## LaZnPO (space group P4/nmm), at 600 K
r²SCAN results
median free path (heat carriers): 13 nm
median speed (heat carriers): 2.5 km/s
median lifetime (heat carriers): 5.8 ps

## Al$_2$TeSe$_4$ (space group I4/m, #87), for T = 300 K
r²SCAN+rVV10 results
median free path (heat carriers): 52 nm
median speed (heat carriers): 2.0 km/s
median lifetime (heat carriers): 23 ps

## RuCaO$_4$ (space group Pbcn, #60), for T = 600 K
r²SCAN results
median free path (heat carriers): 3.0 nm
median speed (heat carriers): 2.2 km/s
median lifetime (heat carriers): 1.4 ps

## MoHoO4F (space group P2_1/c, no. 14), absolute temperature 300 K
r²SCAN results
median free path (heat carriers): 25 nm
median speed (heat carriers): 2.4 km/s
median lifetime (heat carriers): 9.3 ps